First-principles data

Ag2Te4O11 (P-1), electrons
functional: r2SCAN + spin-orbit coupling
(PF/τ)_max (300 K): 8.7 ×10¹⁰ W/(m K² s)
(PF/τ)_max (600 K): 15 ×10¹⁰ W/(m K² s)
(PF/τ)_max (900 K): 16 ×10¹⁰ W/(m K² s)

SnSb2Te4 (R-3m, rhombohedral), free carriers (electrons)
functional: r2SCAN + spin-orbit coupling
remark: The undoped crystal's own electrons and holes change the coefficient by 10 μV/K or more up to 10¹⁸ per cm³ at 300 K, up to 10¹⁹ at 600 K and up to 10²⁰ at 900 K, and the second set's often at heavier doping and lower temperature too. Those values, of which some even have their sign reversed, hang on the gap, and on giving electrons and holes the same relaxation time. r2SCAN usually makes a gap too narrow. HSE06 gives these bands a gap of 0.12 eV
peak thermoelectric power factor per relaxation time at 300 K for a thermopower magnitude of 100 μV/K or more: 3.6 ×10¹⁰ W/(m K² s)

Nb5Ga13 (Cmmm, orthorhombic), holes
functional: r2SCAN + spin-orbit coupling
remark: The undoped crystal's own electrons and holes change the coefficient by 10 μV/K or more up to 10²¹ per cm³ at 300 K, up to 10²¹ at 600 K and up to 10²¹ at 900 K, and the second set's often at heavier doping and lower temperature too. Those values hang on the overlap, and on giving electrons and holes the same relaxation time. HSE06 gives these bands no gap
(PF/τ)_max (900 K): 17 ×10¹⁰ W/(m K² s)

Mg4CdS5 (P3m1), electrons
functional: r2SCAN + spin-orbit coupling
(PF/τ)_max (300 K): 1.8 ×10¹⁰ W/(m K² s)
(PF/τ)_max (600 K): 3.4 ×10¹⁰ W/(m K² s)
(PF/τ)_max (900 K): 4.8 ×10¹⁰ W/(m K² s)

Bi2O(SO4)2 (P-1, triclinic), holes
functional: r2SCAN + spin-orbit coupling
remark: The holes are so heavy that they may hop rather than move in bands, which the calculation assumes
(PF/τ)_max (300 K): 1.8 ×10¹⁰ W/(m K² s)
(PF/τ)_max (600 K): 2.8 ×10¹⁰ W/(m K² s)
(PF/τ)_max (900 K): 3.2 ×10¹⁰ W/(m K² s)

ZrC5H5Br3 (P-1, triclinic), free carriers (electrons)
functional: r2SCAN + spin-orbit coupling
remark: The electrons are so heavy that they may hop rather than move in bands, which the calculation assumes
(PF/τ)_max (300 K): 3.7 ×10¹⁰ W/(m K² s)

PdCu3N (Pm-3m), electrons
functional: HSE06 + spin-orbit coupling
(PF/τ)_max (300 K): 15 ×10¹⁰ W/(m K² s)
(PF/τ)_max (600 K): 33 ×10¹⁰ W/(m K² s)
(PF/τ)_max (900 K): 57 ×10¹⁰ W/(m K² s)

C12H24CaCl2N6O7 (C2, monoclinic), free carriers (electrons)
functional: r2SCAN + spin-orbit coupling
remark: The electrons are so heavy that they may hop rather than move in bands, which the calculation assumes
(PF/τ)_max (900 K): 9.3 ×10¹⁰ W/(m K² s)

SrSb2F12 (P-1, triclinic), holes
functional: HSE06 + spin-orbit coupling
remark: The holes are so heavy that they may hop rather than move in bands, which the calculation assumes
(PF/τ)_max (900 K): 7.8 ×10¹⁰ W/(m K² s)

Na5Hf2F13 (C2/m, monoclinic), free carriers (electrons)
functional: HSE06 + spin-orbit coupling
(PF/τ)_max (300 K): 4.3 ×10¹⁰ W/(m K² s)

ordered W0.5Mo0.5Se2 (P-3m1, trigonal), holes
functional: r2SCAN + spin-orbit coupling
remark: The undoped crystal's own electrons and holes change the coefficient by 10 μV/K or more up to 10¹⁸ per cm³ at 900 K, and the second set's often at heavier doping and lower temperature too. Those values hang on the gap, and on giving electrons and holes the same relaxation time. r2SCAN usually makes a gap too narrow. HSE06 gives these bands a gap of 1.31 eV
peak thermoelectric power factor per relaxation time at 300 K for a thermopower magnitude of 100 μV/K or more: 5.6 ×10¹⁰ W/(m K² s)

Nb2FePtSn2 (I-42d, tetragonal), free carriers (electrons)
functional: HSE06 + spin-orbit coupling
(PF/τ)_max (300 K): 8.0 ×10¹⁰ W/(m K² s)
(PF/τ)_max (600 K): 19 ×10¹⁰ W/(m K² s)
(PF/τ)_max (900 K): 32 ×10¹⁰ W/(m K² s)

K3ScSi2O7 (P63/mmc, hexagonal), free carriers (electrons)
functional: HSE06 + spin-orbit coupling
(PF/τ)_max (900 K): 16 ×10¹⁰ W/(m K² s)

Ba2Ca2Bi2Se (I4/mmm, tetragonal), free carriers (electrons)
functional: HSE06 + spin-orbit coupling
(PF/τ)_max (600 K): 8.5 ×10¹⁰ W/(m K² s)
(PF/τ)_max (900 K): 20 ×10¹⁰ W/(m K² s)

Sr6TiO8 (Fm-3m), electrons
functional: HSE06 + spin-orbit coupling
peak thermoelectric power factor per relaxation time at 300 K for a thermopower magnitude of 100 μV/K or more: 2.9 ×10¹⁰ W/(m K² s)

YInTeO6 (P-31c, trigonal), holes
functional: r2SCAN + spin-orbit coupling
remark: The holes are so heavy that they may hop rather than move in bands, which the calculation assumes
(PF/τ)_max (300 K): 17 ×10¹⁰ W/(m K² s)

CsLiSO4 (Pnma, orthorhombic), holes
functional: r2SCAN + spin-orbit coupling
(PF/τ)_max (900 K): 14 ×10¹⁰ W/(m K² s)

Sb2Se2S (R-3m), electrons
functional: HSE06 + spin-orbit coupling
peak thermoelectric power factor per relaxation time at 900 K for a thermopower magnitude of 100 μV/K or more: 17 ×10¹⁰ W/(m K² s)

La2ZnO4 (C2/m, monoclinic), holes
functional: r2SCAN + spin-orbit coupling
(PF/τ)_max (600 K): 19 ×10¹⁰ W/(m K² s)
(PF/τ)_max (900 K): 20 ×10¹⁰ W/(m K² s)

orthorhombic Y2TiO5 (Pnma, orthorhombic), holes
functional: r2SCAN + spin-orbit coupling
(PF/τ)_max (900 K): 25 ×10¹⁰ W/(m K² s)

Rb2P3 (Fmmm, orthorhombic), free carriers (electrons)
functional: HSE06 + spin-orbit coupling
peak thermoelectric power factor per relaxation time at 300 K for a thermopower magnitude of 100 μV/K or more: 6.3 ×10¹⁰ W/(m K² s)

6H-SiC (P63mc), holes
functional: r2SCAN + spin-orbit coupling
(PF/τ)_max (600 K): 32 ×10¹⁰ W/(m K² s)
(PF/τ)_max (900 K): 56 ×10¹⁰ W/(m K² s)

Ba3Co(CN)3 (P63/m, hexagonal), free carriers (electrons)
functional: HSE06 + spin-orbit coupling
peak thermoelectric power factor per relaxation time at 300 K for a thermopower magnitude of 100 μV/K or more: 4.6 ×10¹⁰ W/(m K² s)

ordered Ge0.25Si0.75O2 (P3221, trigonal), holes
functional: HSE06 + spin-orbit coupling
remark: The holes are so heavy that they may hop rather than move in bands, which the calculation assumes
(PF/τ)_max (300 K): 9.5 ×10¹⁰ W/(m K² s)